With rev-vdW-DF2, we obtain for Mo(C6H6)2 on Si-terminated tetragonal MoSi2(112) in the presence of preadsorbed chlorine (6.1 × 10¹⁴ atoms/cm²) (supercell area of 1.65 nm²) (remark: the surface itself rearranges; includes a transfer of charge that depends on the cell, and is probably overstated; the search may have missed a lower arrangement of the layer; may include a further rebuilding of the surface) a longest molybdenum-carbon bond length in the adsorbate of 2.29 Å and an intra-adsorbate C–C bond length of 1.42 Å.